[vdW-DF-cx] In2SeS (P-3m1), two-dimensional (2D) nanosheet, 3L (remark: doubtful): VBM depth below vacuum = 5.97 eV
[r2SCAN+rVV10] W2S3Se (Cm), two-dimensional (2D) nanosheet, 3L (remark: doubtful): VBM depth below vacuum = 5.72 eV
[RPBE+D3] CdMgCl2Br2 (Cm), two-dimensional (2D) nanosheet, 3L (remark: doubtful): VBM depth below vacuum = 7.14 eV
[PBEsol] TiHfO4, (001)-oriented film, thickness ≈ 7 Å, indices referred to the ordered cell: VBM depth below vacuum = 7.21 eV
[HSE06] rock-salt RbCl (Fm-3m), (001) surface, 9.8 Å film: VBM depth below vacuum = 6.93 eV
[r2SCAN] Zn4S3Te (P3m1), (11-20) surface, 7.8 Å film: VBM depth below vacuum = 5.75 eV
[HSE06@PBE] Pb2TeS (R-3m), (11-20) surface, 8.9 Å film: VBM depth below vacuum = 5.14 eV
[HSEsol] TiBrCl (P4/nmm), (1 0 0)-oriented surface, 11.5 Å slab: VBM depth below vacuum = 5.88 eV